Simulation summary

## CoPtNi3 (space group R3m), (11-20) surface, 7.7 Å film
r²SCAN results
density of states within about 0.2 eV of the Fermi energy: 1.026 states/eV per atom
DOS spin polarization near EF: -67.89 %
largest local magnetic moment (spin contribution): 2.047 Bohr magnetons

## LaNi₂Zn₅, thin film exposing the (010) face, slab thickness of about 7 Å, indexed in the ordered cell, Zn atoms nearest the surface replaced with Hg
HSE results
remark: doubtful
density of states within about 0.2 eV of the Fermi energy: 0.506 states/eV per atom

## (100)-oriented Al₂CaGa₂ surface (space group P4/nmm, No. 129), thickness t = 4.3 Å
WC results
remark: doubtful
density of states within about 0.2 eV of the Fermi energy: 0.397 states/eV per atom

## La2Zn6Ge3 (space group P-62m), (10-10) surface, 6.6 Å film
DFT-LDA results
remark: doubtful
density of states within about 0.2 eV of the Fermi energy: 0.399 states/eV per atom

## MgPPd₃, thin film exposing the (010) face, slab thickness of about 8 Å, indexed in the ordered cell, Mg atoms nearest the surface replaced with Zn
r²SCAN results
density of states within about 0.2 eV of the Fermi energy: 0.483 states/eV per atom

## (101̄0)-oriented AgPd₂RhSc₄ surface (space group R3̄m, No. 166), thickness t = 4.0 Å
HSE results
density of states within about 0.2 eV of the Fermi energy: 0.545 states/eV per atom

## (100)-oriented BiIn₂Ti₅ surface (space group I4/mmm, No. 139), thickness t = 4.2 Å
HISS results
density of states within about 0.2 eV of the Fermi energy: 0.513 states/eV per atom

## (100)-oriented Fe₃Ir surface (space group Pmmn, No. 59), thickness t = 6.0 Å
HISS results
remark: doubtful
density of states within about 0.2 eV of the Fermi energy: 0.317 states/eV per atom